K2AcLaSe4 [P2/m, No. 10] | HSE06 | calculated smallest direct gap 3.202 eV | hole mass (harmonic mean over directions) 0.613 m_e
In6P5As [C222] | HSE06 | calculated band gap 1.18 eV
YInCO [P63mc, No. 186] | PBEsol | hole mass (harmonic mean over directions) 0.505 m_e | shear modulus (Hill average) 70.98 GPa | Young's modulus (Hill average) 181.3 GPa | elastic constant C11 258.7 GPa | elastic constant C12 75.07 GPa
Ba3ZnN2O [P4/mmm, No. 123] | revM06 | calculated smallest direct gap 2.781 eV